Simulation summary

- HgAlSbS (R3m, rhombohedral): DFT (PBEsol) formation energy from the elements -0.27 eV per atom